Relaxed structures from a DFT study of NiCp(NO) adsorbed on Ni/Si-terminated NiSi(111) precovered with 5.2 Cl per nm²

They can include metastable forms and reference structures, such as a clean host or a free molecule. Learned potentials proposed many of the starting structures, and made any amorphous part.

A slab (C5Cl6H5NNi43OSi48), relaxed in rev-vdW-DF2 with the first 51 atoms held:
109
Lattice="12.2077 0 0 -3.6401 9.4845 0 0 0 27.5" pbc="T T F"
Si 10.925 0.632 6
Si 5.643 3.794 6
Si 0.36 6.955 6
Ni 10.224 2.833 6.214
Ni 4.942 5.995 6.214
Ni -0.341 9.156 6.214
Si 5.426 0.475 6.349
Si 0.144 3.637 6.349
Si 7.069 6.798 6.349
Si 1.746 1.488 6.425
Si 8.671 4.65 6.425
Si 3.389 7.811 6.425
Ni 3.874 2.291 6.56
Ni -1.409 5.453 6.56
Ni 5.516 8.614 6.56
Si 8.455 1.331 6.774
Si 3.172 4.492 6.774
Si -2.11 7.654 6.774
Ni 6.365 2.25 7.511
Ni 1.083 5.412 7.511
Ni 8.008 8.573 7.511
Ni -0.119 1.743 7.78
Ni 6.806 4.905 7.78
Ni 1.523 8.066 7.78
Si 9.998 2.662 8.517
Si 4.716 5.824 8.517
Si -0.567 8.985 8.517
Ni 2.372 1.702 8.731
Ni 9.297 4.863 8.731
Ni 4.015 8.025 8.731
Si 6.102 0.357 8.942
Si 4.499 2.505 8.866
Si 0.82 3.518 8.942
Si -0.783 5.667 8.866
Si 7.745 6.68 8.942
Si 6.142 8.828 8.866
Ni 8.229 1.16 9.077
Ni 2.947 4.321 9.077
Ni -2.336 7.483 9.077
Si 0.603 0.2 9.291
Si 7.528 3.361 9.291
Si 2.246 6.522 9.291
Ni 10.721 1.119 10.028
Ni 5.438 4.28 10.028
Ni 0.156 7.441 10.028
Ni 4.236 0.612 10.296
Ni -1.046 3.773 10.296
Ni 5.879 6.934 10.296
Si 2.147 1.531 11.033
Si 9.072 4.692 11.033
Si 3.789 7.854 11.033
Ni 6.728 0.577 11.245
Ni 8.374 6.908 11.175
Ni 1.389 3.748 11.343
Si 8.866 1.393 11.415
Si 5.194 2.395 11.364
Si 3.575 4.562 11.404
Si -1.691 7.694 11.441
Si 6.807 8.717 11.438
Si -0.126 5.566 11.461
Ni -3.237 9.46 11.525
Ni 7.314 3.204 11.592
Ni 2.041 6.329 11.568
Si -0.364 2.172 11.764
Si 6.641 5.412 11.758
Si 1.31 8.556 11.827
Ni 3.342 2.619 12.639
Ni 4.467 6.328 12.672
Ni 9.658 3.13 12.777
Ni 4.954 8.981 12.845
Ni -0.815 9.449 12.757
Ni -2.008 5.796 12.852
Si 8.205 6.717 13.514
Si 6.57 0.313 13.588
Ni 5.708 2.464 13.584
Ni 7.428 8.924 13.619
Si 1.061 3.378 13.666
Ni 0.53 5.636 13.687
Si 0.897 0.366 13.833
Ni 6.415 5.102 13.928
Si 2.591 6.586 13.924
Ni -0.629 1.941 13.961
Si 7.755 3.169 14.005
Si 4.284 4.306 13.998
Ni 1.145 8.303 14.044
Si -0.988 7.434 14.084
Si 9.466 1.111 14.217
Si 5.876 7.367 14.245
Si -1.227 4.218 14.332
Si 4.062 1.128 14.422
N 2.639 3.231 14.544
O 2.978 2.108 15.39
Ni 2.625 4.905 15.547
Cl 7.432 4.337 15.897
Cl -1.834 7.686 16.033
Cl 0.979 9.44 16.222
Cl 8.931 1.228 16.271
Cl 5.79 7.502 16.331
Cl -1.57 4.273 16.385
H 0.496 6.293 16.949
H 2.99 7.38 16.866
C 2.758 6.331 17.027
C 1.43 5.759 17.109
C 3.702 5.296 17.345
C 1.573 4.389 17.416
H 4.78 5.399 17.392
H 0.772 3.661 17.494
C 2.971 4.105 17.557
H 3.398 3.122 17.739

A slab (C5Cl6H5NNi43OSi48), relaxed in rev-vdW-DF2 with the first 51 atoms held:
109
Lattice="12.2077 0 0 -3.6401 9.4845 0 0 0 27.5" pbc="T T F"
Si 10.925 0.632 6
Si 5.643 3.794 6
Si 0.36 6.955 6
Ni 10.224 2.833 6.214
Ni 4.942 5.995 6.214
Ni -0.341 9.156 6.214
Si 5.426 0.475 6.349
Si 0.144 3.637 6.349
Si 7.069 6.798 6.349
Si 1.746 1.488 6.425
Si 8.671 4.65 6.425
Si 3.389 7.811 6.425
Ni 3.874 2.291 6.56
Ni -1.409 5.453 6.56
Ni 5.516 8.614 6.56
Si 8.455 1.331 6.774
Si 3.172 4.492 6.774
Si -2.11 7.654 6.774
Ni 6.365 2.25 7.511
Ni 1.083 5.412 7.511
Ni 8.008 8.573 7.511
Ni -0.119 1.743 7.78
Ni 6.806 4.905 7.78
Ni 1.523 8.066 7.78
Si 9.998 2.662 8.517
Si 4.716 5.824 8.517
Si -0.567 8.985 8.517
Ni 2.372 1.702 8.731
Ni 9.297 4.863 8.731
Ni 4.015 8.025 8.731
Si 6.102 0.357 8.942
Si 4.499 2.505 8.866
Si 0.82 3.518 8.942
Si -0.783 5.667 8.866
Si 7.745 6.68 8.942
Si 6.142 8.828 8.866
Ni 8.229 1.16 9.077
Ni 2.947 4.321 9.077
Ni -2.336 7.483 9.077
Si 0.603 0.2 9.291
Si 7.528 3.361 9.291
Si 2.246 6.522 9.291
Ni 10.721 1.119 10.028
Ni 5.438 4.28 10.028
Ni 0.156 7.441 10.028
Ni 4.236 0.612 10.296
Ni -1.046 3.773 10.296
Ni 5.879 6.934 10.296
Si 2.147 1.531 11.033
Si 9.072 4.692 11.033
Si 3.789 7.854 11.033
Ni 6.699 0.542 11.268
Ni 1.404 3.766 11.314
Ni 8.34 6.907 11.287
Si 8.851 1.35 11.411
Si 5.187 2.378 11.421
Si 3.547 4.506 11.353
Si -0.161 5.567 11.438
Si -1.732 7.693 11.407
Si 6.802 8.715 11.405
Ni 7.333 3.142 11.531
Ni 2.017 6.337 11.566
Ni 0.381 0.04 11.655
Si -0.348 2.22 11.764
Si 6.664 5.37 11.825
Si 1.271 8.544 11.802
Ni 4.558 6.28 12.415
Ni 9.712 3.071 12.738
Ni -0.826 9.438 12.693
Ni 3.295 2.586 12.78
Ni 4.92 8.942 12.825
Ni -2.053 5.773 12.895
Ni 5.804 2.541 13.617
Ni 0.486 5.666 13.561
Ni 7.307 8.658 13.61
Si 6.561 0.329 13.655
Si 1.385 3.384 13.726
Si 4.284 4.311 13.814
Si 2.786 6.809 13.761
Ni -0.403 1.822 13.942
Si 7.828 3.508 13.861
Si -1.069 7.468 14.05
Ni 1.121 8.261 14.025
Si 9.591 1.067 14.072
Ni 6.323 5.114 14.056
Si 8.239 6.532 14.148
Si -2.789 9.182 14.057
Si -1.097 4.099 14.219
Si 4.188 1.056 14.263
Si 5.611 7.256 14.291
N 3.07 5.289 14.709
O 1.766 4.647 15.003
Cl 0.589 0.865 15.921
Ni 4.459 6.089 15.892
Cl -0.112 7.624 16.048
Cl 9.055 1.114 16.134
Cl 3.954 1.472 16.312
Cl -1.265 4.123 16.294
Cl 8.608 6.57 16.28
H 6.187 7.822 17.27
C 5.389 7.094 17.395
H 3.522 8.364 17.365
C 3.981 7.385 17.484
H 6.523 5.157 17.629
C 5.569 5.676 17.628
H 2.23 6.017 17.734
C 3.31 6.156 17.702
C 4.289 5.103 17.8
H 4.071 4.048 17.941

A slab (C5Cl6H5NNi43OSi48), relaxed in rev-vdW-DF2 with the first 51 atoms held:
109
Lattice="12.2077 0 0 -3.6401 9.4845 0 0 0 27.5" pbc="T T F"
Si 10.925 0.632 6
Si 5.643 3.794 6
Si 0.36 6.955 6
Ni 10.224 2.833 6.214
Ni 4.942 5.995 6.214
Ni -0.341 9.156 6.214
Si 5.426 0.475 6.349
Si 0.144 3.637 6.349
Si 7.069 6.798 6.349
Si 1.746 1.488 6.425
Si 8.671 4.65 6.425
Si 3.389 7.811 6.425
Ni 3.874 2.291 6.56
Ni -1.409 5.453 6.56
Ni 5.516 8.614 6.56
Si 8.455 1.331 6.774
Si 3.172 4.492 6.774
Si -2.11 7.654 6.774
Ni 6.365 2.25 7.511
Ni 1.083 5.412 7.511
Ni 8.008 8.573 7.511
Ni -0.119 1.743 7.78
Ni 6.806 4.905 7.78
Ni 1.523 8.066 7.78
Si 9.998 2.662 8.517
Si 4.716 5.824 8.517
Si -0.567 8.985 8.517
Ni 2.372 1.702 8.731
Ni 9.297 4.863 8.731
Ni 4.015 8.025 8.731
Si 6.102 0.357 8.942
Si 4.499 2.505 8.866
Si 0.82 3.518 8.942
Si -0.783 5.667 8.866
Si 7.745 6.68 8.942
Si 6.142 8.828 8.866
Ni 8.229 1.16 9.077
Ni 2.947 4.321 9.077
Ni -2.336 7.483 9.077
Si 0.603 0.2 9.291
Si 7.528 3.361 9.291
Si 2.246 6.522 9.291
Ni 10.721 1.119 10.028
Ni 5.438 4.28 10.028
Ni 0.156 7.441 10.028
Ni 4.236 0.612 10.296
Ni -1.046 3.773 10.296
Ni 5.879 6.934 10.296
Si 2.147 1.531 11.033
Si 9.072 4.692 11.033
Si 3.789 7.854 11.033
Ni 8.386 6.92 11.184
Ni 6.717 0.57 11.253
Ni 1.409 3.754 11.345
Si 8.864 1.376 11.425
Si 5.211 2.394 11.351
Si 3.585 4.559 11.406
Si -0.121 5.57 11.445
Si 6.837 8.706 11.431
Si -1.684 7.715 11.461
Ni -3.223 9.483 11.546
Ni 7.323 3.22 11.635
Ni 2.047 6.328 11.566
Si -0.349 2.189 11.723
Si 6.659 5.424 11.763
Si 1.259 8.549 11.835
Ni 3.36 2.601 12.628
Ni 9.717 3.156 12.633
Ni 4.489 6.311 12.662
Ni -1.989 5.77 12.835
Ni 4.951 8.922 12.785
Ni -0.899 9.434 12.891
Si 8.254 6.747 13.534
Si 6.547 0.229 13.584
Ni 5.739 2.413 13.562
Ni 7.427 8.915 13.633
Si 1.128 3.324 13.656
Ni 0.565 5.579 13.653
Ni -0.608 1.913 13.874
Ni 6.495 5.06 13.939
Si 2.609 6.568 13.917
Si 9.464 1.159 14.033
Si 4.351 4.286 13.975
Ni 1.126 8.246 14.04
Si 7.832 2.951 14.064
Si -0.988 7.344 14.131
Si 0.896 0.295 14.206
Si 5.895 7.335 14.23
Si -1.185 4.154 14.261
Si 4.082 1.106 14.427
N 2.716 3.256 14.55
O 3.11 2.169 15.41
Ni 2.708 4.922 15.548
Cl 7.553 4.26 15.868
Cl -1.64 7.169 16.138
Cl 0.937 9.392 16.224
Cl 0.733 0.56 16.325
Cl 10.741 3.817 16.313
Cl 5.715 7.747 16.287
H 2.929 7.403 16.88
H 0.518 6.146 16.997
C 2.771 6.34 17.038
C 1.488 5.678 17.141
C 3.792 5.37 17.33
C 1.731 4.318 17.425
H 4.86 5.551 17.361
H 0.985 3.53 17.493
C 3.149 4.13 17.542
H 3.644 3.177 17.708

A slab (C5Cl6H5NNi43OSi48), relaxed in rev-vdW-DF2 with the first 51 atoms held:
109
Lattice="12.2077 0 0 -3.6401 9.4845 0 0 0 27.5" pbc="T T F"
Si 10.925 0.632 6
Si 5.643 3.794 6
Si 0.36 6.955 6
Ni 10.224 2.833 6.214
Ni 4.942 5.995 6.214
Ni -0.341 9.156 6.214
Si 5.426 0.475 6.349
Si 0.144 3.637 6.349
Si 7.069 6.798 6.349
Si 1.746 1.488 6.425
Si 8.671 4.65 6.425
Si 3.389 7.811 6.425
Ni 3.874 2.291 6.56
Ni -1.409 5.453 6.56
Ni 5.516 8.614 6.56
Si 8.455 1.331 6.774
Si 3.172 4.492 6.774
Si -2.11 7.654 6.774
Ni 6.365 2.25 7.511
Ni 1.083 5.412 7.511
Ni 8.008 8.573 7.511
Ni -0.119 1.743 7.78
Ni 6.806 4.905 7.78
Ni 1.523 8.066 7.78
Si 9.998 2.662 8.517
Si 4.716 5.824 8.517
Si -0.567 8.985 8.517
Ni 2.372 1.702 8.731
Ni 9.297 4.863 8.731
Ni 4.015 8.025 8.731
Si 6.102 0.357 8.942
Si 4.499 2.505 8.866
Si 0.82 3.518 8.942
Si -0.783 5.667 8.866
Si 7.745 6.68 8.942
Si 6.142 8.828 8.866
Ni 8.229 1.16 9.077
Ni 2.947 4.321 9.077
Ni -2.336 7.483 9.077
Si 0.603 0.2 9.291
Si 7.528 3.361 9.291
Si 2.246 6.522 9.291
Ni 10.721 1.119 10.028
Ni 5.438 4.28 10.028
Ni 0.156 7.441 10.028
Ni 4.236 0.612 10.296
Ni -1.046 3.773 10.296
Ni 5.879 6.934 10.296
Si 2.147 1.531 11.033
Si 9.072 4.692 11.033
Si 3.789 7.854 11.033
Ni 6.729 0.577 11.197
Ni 1.404 3.758 11.28
Ni 8.362 6.915 11.274
Si 8.864 1.361 11.422
Si 5.175 2.383 11.418
Si 3.543 4.519 11.385
Si -0.134 5.564 11.388
Si -1.708 7.712 11.416
Si 6.794 8.714 11.419
Ni 7.323 3.156 11.53
Ni 0.379 0.04 11.615
Ni 2.026 6.361 11.576
Si -0.312 2.23 11.782
Si 6.627 5.389 11.789
Si 1.316 8.564 11.777
Ni 4.467 6.301 12.542
Ni 9.772 3.08 12.727
Ni 3.264 2.586 12.78
Ni -1.97 5.787 12.825
Ni 4.921 8.937 12.846
Ni -0.888 9.425 12.776
Si 6.555 0.335 13.546
Ni 0.479 5.72 13.539
Ni 5.802 2.512 13.613
Si 8.215 6.556 13.646
Ni 7.32 8.698 13.626
Si 4.384 4.285 13.807
Si 7.87 3.378 13.856
Ni 1.126 8.25 13.934
Ni -0.392 1.854 13.964
Si 1.43 3.591 13.979
Ni 6.451 5.071 14.002
Si 2.593 6.434 14.033
Si -2.799 9.299 14.023
Si 9.594 1.082 14.095
Si -1.022 4.139 14.245
Si -1.035 7.412 14.204
Si 4.174 1.025 14.27
Si 5.661 7.223 14.31
N 3.276 5.035 14.994
O 2.271 4.081 15.484
Cl 0.59 0.977 15.919
Ni 4.977 5.725 15.944
Cl 2.238 7.736 15.911
Cl 9.045 1.053 16.152
Cl 3.977 1.238 16.339
Cl -1.519 4.125 16.278
Cl -1.385 7.434 16.296
H 7.643 5.107 16.791
C 6.64 5.345 17.137
H 6.66 7.612 17.203
H 5.697 3.334 17.437
C 6.114 6.682 17.352
C 5.632 4.417 17.512
C 4.49 5.163 17.946
C 4.793 6.555 17.88
H 4.13 7.373 18.144
H 3.531 4.736 18.23

A slab (C5Cl6H5NNi43OSi48), relaxed in rev-vdW-DF2 with the first 51 atoms held:
109
Lattice="12.2077 0 0 -3.6401 9.4845 0 0 0 27.5" pbc="T T F"
Si 10.925 0.632 6
Si 5.643 3.794 6
Si 0.36 6.955 6
Ni 10.224 2.833 6.214
Ni 4.942 5.995 6.214
Ni -0.341 9.156 6.214
Si 5.426 0.475 6.349
Si 0.144 3.637 6.349
Si 7.069 6.798 6.349
Si 1.746 1.488 6.425
Si 8.671 4.65 6.425
Si 3.389 7.811 6.425
Ni 3.874 2.291 6.56
Ni -1.409 5.453 6.56
Ni 5.516 8.614 6.56
Si 8.455 1.331 6.774
Si 3.172 4.492 6.774
Si -2.11 7.654 6.774
Ni 6.365 2.25 7.511
Ni 1.083 5.412 7.511
Ni 8.008 8.573 7.511
Ni -0.119 1.743 7.78
Ni 6.806 4.905 7.78
Ni 1.523 8.066 7.78
Si 9.998 2.662 8.517
Si 4.716 5.824 8.517
Si -0.567 8.985 8.517
Ni 2.372 1.702 8.731
Ni 9.297 4.863 8.731
Ni 4.015 8.025 8.731
Si 6.102 0.357 8.942
Si 4.499 2.505 8.866
Si 0.82 3.518 8.942
Si -0.783 5.667 8.866
Si 7.745 6.68 8.942
Si 6.142 8.828 8.866
Ni 8.229 1.16 9.077
Ni 2.947 4.321 9.077
Ni -2.336 7.483 9.077
Si 0.603 0.2 9.291
Si 7.528 3.361 9.291
Si 2.246 6.522 9.291
Ni 10.721 1.119 10.028
Ni 5.438 4.28 10.028
Ni 0.156 7.441 10.028
Ni 4.236 0.612 10.296
Ni -1.046 3.773 10.296
Ni 5.879 6.934 10.296
Si 2.147 1.531 11.033
Si 9.072 4.692 11.033
Si 3.789 7.854 11.033
Ni 6.714 0.6 11.243
Ni 1.422 3.722 11.264
Ni 8.353 6.92 11.263
Si 8.864 1.415 11.411
Si 5.164 2.4 11.393
Si 3.576 4.526 11.413
Si -0.096 5.553 11.408
Si -1.714 7.679 11.423
Si 6.781 8.723 11.444
Ni 2.055 6.322 11.532
Ni 0.37 0.014 11.594
Ni 7.323 3.2 11.553
Si 1.351 8.54 11.741
Si -0.358 2.221 11.823
Si 6.605 5.393 11.772
Ni 4.461 6.274 12.701
Ni -0.814 9.43 12.68
Ni 3.298 2.641 12.833
Ni 9.675 3.123 12.834
Ni -1.985 5.736 12.765
Ni 4.885 9.017 12.801
Si 6.54 0.304 13.612
Ni 5.76 2.527 13.564
Si 1.259 3.393 13.647
Ni 0.574 5.634 13.583
Ni 7.23 9.048 13.649
Si 8.289 6.819 13.685
Si 0.925 0.178 13.873
Si 2.583 6.576 13.87
Ni 1.158 8.258 13.92
Ni -0.563 1.914 14.03
Si 7.776 3.345 14.005
Ni 6.426 5.193 13.97
Si -0.874 7.336 13.983
Si 4.279 4.288 14.101
Si 4.193 1.015 14.232
Si 9.403 1.191 14.218
Si 5.768 7.421 14.247
Si -1.062 4.203 14.309
N -3.045 8.011 14.816
O -1.741 7.511 15.413
Cl 7.493 4.454 15.945
Ni 8.523 9.449 15.893
Cl 3.688 4.333 16.135
Cl 8.533 1.285 16.168
Cl 4.046 0.915 16.314
Cl 5.161 7.386 16.252
Cl -1.323 4.494 16.368
H 1.429 2.051 17.177
H 10.929 2.144 17.248
C 0.766 1.216 17.391
C 11.535 1.259 17.4
H -1.482 8.965 17.615
C -2.491 9.363 17.637
C 7.404 9.439 17.732
C 8.517 8.58 17.835
H 6.363 9.156 17.822
H 8.49 7.504 17.999

A slab (C5Cl6H5NNi43OSi48), relaxed in rev-vdW-DF2 with the first 51 atoms held:
109
Lattice="12.2077 0 0 -3.6401 9.4845 0 0 0 27.5" pbc="T T F"
Si 10.925 0.632 6
Si 5.643 3.794 6
Si 0.36 6.955 6
Ni 10.224 2.833 6.214
Ni 4.942 5.995 6.214
Ni -0.341 9.156 6.214
Si 5.426 0.475 6.349
Si 0.144 3.637 6.349
Si 7.069 6.798 6.349
Si 1.746 1.488 6.425
Si 8.671 4.65 6.425
Si 3.389 7.811 6.425
Ni 3.874 2.291 6.56
Ni -1.409 5.453 6.56
Ni 5.516 8.614 6.56
Si 8.455 1.331 6.774
Si 3.172 4.492 6.774
Si -2.11 7.654 6.774
Ni 6.365 2.25 7.511
Ni 1.083 5.412 7.511
Ni 8.008 8.573 7.511
Ni -0.119 1.743 7.78
Ni 6.806 4.905 7.78
Ni 1.523 8.066 7.78
Si 9.998 2.662 8.517
Si 4.716 5.824 8.517
Si -0.567 8.985 8.517
Ni 2.372 1.702 8.731
Ni 9.297 4.863 8.731
Ni 4.015 8.025 8.731
Si 6.102 0.357 8.942
Si 4.499 2.505 8.866
Si 0.82 3.518 8.942
Si -0.783 5.667 8.866
Si 7.745 6.68 8.942
Si 6.142 8.828 8.866
Ni 8.229 1.16 9.077
Ni 2.947 4.321 9.077
Ni -2.336 7.483 9.077
Si 0.603 0.2 9.291
Si 7.528 3.361 9.291
Si 2.246 6.522 9.291
Ni 10.721 1.119 10.028
Ni 5.438 4.28 10.028
Ni 0.156 7.441 10.028
Ni 4.236 0.612 10.296
Ni -1.046 3.773 10.296
Ni 5.879 6.934 10.296
Si 2.147 1.531 11.033
Si 9.072 4.692 11.033
Si 3.789 7.854 11.033
Ni 6.709 0.574 11.237
Ni 1.426 3.737 11.243
Ni 8.351 6.897 11.242
Si 8.864 1.356 11.427
Si 5.168 2.394 11.446
Si 3.582 4.517 11.429
Si -0.116 5.556 11.444
Si -1.702 7.681 11.428
Si 6.811 8.716 11.446
Ni 7.33 3.151 11.535
Ni 2.048 6.312 11.535
Ni -3.236 9.475 11.538
Si -0.304 2.211 11.762
Si 6.619 5.373 11.765
Si 1.338 8.534 11.762
Ni 9.724 3.115 12.711
Ni 4.441 6.275 12.716
Ni -0.839 9.436 12.717
Ni 3.294 2.638 12.841
Ni -1.991 5.8 12.837
Ni 4.936 8.961 12.836
Si 6.541 0.269 13.622
Ni 5.803 2.537 13.631
Si 1.254 3.426 13.626
Ni 0.518 5.687 13.628
Si 8.181 6.596 13.63
Ni 7.441 8.858 13.637
Si 7.832 3.509 13.846
Si 0.907 0.334 13.852
Ni -0.568 1.959 13.935
Ni 6.356 5.127 13.942
Si 2.547 6.653 13.851
Ni 1.081 8.282 13.935
Si 9.54 1.105 14.122
Si 4.261 4.26 14.134
Si -1.015 7.418 14.127
Si 4.194 1.046 14.274
Si -1.103 4.208 14.277
Si 5.824 7.372 14.279
Cl 8.8 1.333 16.09
Cl 3.552 4.459 16.118
Cl -1.685 7.621 16.111
Cl 3.876 1.016 16.324
Cl -1.466 4.201 16.321
Cl 5.469 7.372 16.33
H 7.706 9.384 16.794
H 0.732 2.096 16.872
C 11.981 0.203 17.622
C 0.614 1.359 17.663
C 1.246 1.399 18.943
C 8.455 9.014 18.876
Ni 11.36 1.484 19.154
H 7.926 8.109 19.163
H 1.931 2.168 19.291
C 0.795 0.27 19.693
N 10.117 2.373 19.666
O 9.205 3.032 19.99
H 1.076 0.031 20.715

A slab (C5Cl6H5NNi43OSi48), relaxed in rev-vdW-DF2 with the first 51 atoms held:
109
Lattice="12.2077 0 0 -3.6401 9.4845 0 0 0 27.5" pbc="T T F"
Si 10.925 0.632 6
Si 5.643 3.794 6
Si 0.36 6.955 6
Ni 10.224 2.833 6.214
Ni 4.942 5.995 6.214
Ni -0.341 9.156 6.214
Si 5.426 0.475 6.349
Si 0.144 3.636 6.349
Si 7.069 6.798 6.349
Si 1.746 1.488 6.425
Si 8.671 4.65 6.425
Si 3.389 7.811 6.425
Ni 3.874 2.291 6.56
Ni -1.409 5.453 6.56
Ni 5.516 8.614 6.56
Si 8.455 1.331 6.774
Si 3.172 4.492 6.774
Si -2.11 7.654 6.774
Ni 6.365 2.25 7.511
Ni 1.083 5.412 7.511
Ni 8.008 8.573 7.511
Ni -0.119 1.743 7.78
Ni 6.806 4.904 7.78
Ni 1.523 8.066 7.78
Si 9.998 2.662 8.517
Si 4.716 5.824 8.517
Si -0.567 8.985 8.517
Ni 2.372 1.702 8.731
Ni 9.297 4.863 8.731
Ni 4.015 8.025 8.731
Si 6.102 0.357 8.942
Si 4.499 2.505 8.866
Si 0.82 3.518 8.942
Si -0.783 5.666 8.866
Si 7.745 6.68 8.942
Si 6.142 8.828 8.866
Ni 8.229 1.16 9.077
Ni 2.947 4.321 9.077
Ni -2.336 7.483 9.077
Si 0.603 0.2 9.291
Si 7.528 3.361 9.291
Si 2.246 6.522 9.291
Ni 10.721 1.118 10.028
Ni 5.438 4.28 10.028
Ni 0.156 7.442 10.028
Ni 4.236 0.612 10.296
Ni -1.046 3.773 10.296
Ni 5.879 6.934 10.296
Si 2.147 1.531 11.033
Si 9.072 4.692 11.033
Si 3.789 7.854 11.033
Ni 6.709 0.574 11.237
Ni 1.426 3.737 11.243
Ni 8.351 6.897 11.242
Si 8.864 1.357 11.427
Si 5.168 2.394 11.446
Si 3.582 4.518 11.43
Si -0.116 5.556 11.444
Si -1.702 7.681 11.428
Si 6.811 8.716 11.446
Ni 7.33 3.151 11.534
Ni 2.048 6.312 11.536
Ni -3.235 9.475 11.538
Si -0.304 2.211 11.761
Si 6.62 5.373 11.765
Si 1.338 8.534 11.761
Ni 9.724 3.115 12.71
Ni 4.442 6.275 12.716
Ni -0.839 9.436 12.717
Ni 3.295 2.638 12.841
Ni -1.99 5.8 12.838
Ni 4.936 8.96 12.835
Si 6.541 0.269 13.621
Ni 5.804 2.537 13.63
Si 1.255 3.425 13.626
Ni 0.519 5.686 13.627
Si 8.182 6.596 13.63
Ni 7.441 8.858 13.636
Si 7.833 3.51 13.845
Si 0.908 0.335 13.852
Ni -0.568 1.959 13.935
Ni 6.357 5.128 13.942
Si 2.548 6.653 13.851
Ni 1.081 8.281 13.934
Si 9.539 1.106 14.12
Si 4.262 4.26 14.134
Si -1.014 7.417 14.127
Si 4.195 1.046 14.274
Si -1.102 4.207 14.277
Si 5.826 7.373 14.279
Cl 8.793 1.335 16.087
Cl 3.554 4.459 16.119
Cl -1.682 7.618 16.112
Cl 3.884 1.012 16.325
Cl -1.462 4.195 16.322
Cl 5.473 7.375 16.331
H 11.354 0.031 16.735
H 0.801 2.173 16.956
C 12.004 0.256 17.575
C 0.669 1.383 17.692
C 8.469 8.974 18.776
C 1.311 1.313 18.965
H 7.918 8.065 19
Ni 11.429 1.437 19.202
H 2.019 2.035 19.363
C 0.836 0.144 19.635
N 10.215 2.315 19.796
O 9.323 2.965 20.186
H -2.523 9.308 20.635

A slab (C5Cl6H5NNi43OSi48), relaxed in rev-vdW-DF2 with the first 51 atoms held:
109
Lattice="12.2077 0 0 -3.6401 9.4845 0 0 0 30" pbc="T T F"
Si 10.925 0.632 6
Si 5.643 3.794 6
Si 0.36 6.955 6
Ni 10.224 2.833 6.214
Ni 4.942 5.995 6.214
Ni -0.341 9.156 6.214
Si 5.426 0.475 6.349
Si 0.144 3.637 6.349
Si 7.069 6.798 6.349
Si 1.746 1.488 6.425
Si 8.671 4.65 6.425
Si 3.389 7.811 6.425
Ni 3.874 2.291 6.56
Ni -1.409 5.453 6.56
Ni 5.516 8.614 6.56
Si 8.455 1.331 6.774
Si 3.172 4.492 6.774
Si -2.11 7.654 6.774
Ni 6.365 2.25 7.511
Ni 1.083 5.412 7.511
Ni 8.008 8.573 7.511
Ni -0.119 1.743 7.78
Ni 6.806 4.905 7.78
Ni 1.523 8.066 7.78
Si 9.998 2.662 8.517
Si 4.716 5.824 8.517
Si -0.567 8.985 8.517
Ni 2.372 1.702 8.731
Ni 9.297 4.863 8.731
Ni 4.015 8.025 8.731
Si 6.102 0.357 8.942
Si 4.499 2.505 8.866
Si 0.82 3.518 8.942
Si -0.783 5.667 8.866
Si 7.745 6.68 8.942
Si 6.142 8.828 8.866
Ni 8.229 1.16 9.077
Ni 2.947 4.321 9.077
Ni -2.336 7.483 9.077
Si 0.603 0.2 9.291
Si 7.528 3.361 9.291
Si 2.246 6.522 9.291
Ni 10.721 1.119 10.028
Ni 5.438 4.28 10.028
Ni 0.156 7.441 10.028
Ni 4.236 0.612 10.296
Ni -1.046 3.773 10.296
Ni 5.879 6.934 10.296
Si 2.147 1.531 11.033
Si 9.072 4.692 11.033
Si 3.789 7.854 11.033
Ni 6.709 0.574 11.241
Ni 1.426 3.736 11.241
Ni 8.351 6.897 11.24
Si 8.864 1.356 11.429
Si 5.168 2.394 11.447
Si 3.581 4.519 11.428
Si -0.115 5.556 11.446
Si -1.701 7.68 11.428
Si 6.81 8.717 11.448
Ni 7.33 3.151 11.537
Ni 2.047 6.313 11.536
Ni -3.236 9.474 11.536
Si -0.306 2.211 11.765
Si 6.62 5.373 11.765
Si 1.337 8.534 11.765
Ni 9.723 3.114 12.716
Ni 4.442 6.277 12.716
Ni -0.842 9.438 12.716
Ni 3.292 2.64 12.839
Ni -1.99 5.802 12.839
Ni 4.935 8.962 12.842
Si 6.537 0.271 13.628
Ni 5.799 2.534 13.635
Si 1.254 3.431 13.626
Ni 0.517 5.696 13.632
Si 8.18 6.594 13.626
Ni 7.441 8.857 13.634
Si 0.904 0.34 13.849
Si 2.547 6.666 13.848
Ni -0.569 1.963 13.94
Si 7.829 3.499 13.85
Ni 6.359 5.125 13.94
Ni 1.074 8.287 13.94
Si 9.542 1.101 14.133
Si 4.262 4.265 14.124
Si -1.022 7.424 14.13
Si 4.182 1.049 14.279
Si -1.099 4.211 14.277
Si 5.827 7.372 14.283
Cl 8.838 1.309 16.114
Cl 3.556 4.485 16.107
Cl -1.728 7.637 16.109
Cl 3.836 1.043 16.329
Cl -1.441 4.199 16.326
Cl 5.493 7.351 16.333
H 5.298 3.06 18.424
H 2.775 3.828 19.02
C 4.878 3.148 19.423
C 3.545 3.556 19.737
N 5.391 6.446 20.546
O 5.72 7.569 20.49
Ni 4.921 4.905 20.572
C 5.565 2.906 20.652
H 6.602 2.597 20.752
C 3.409 3.566 21.159
C 4.658 3.165 21.724
H 2.519 3.849 21.712
H 4.883 3.088 22.784
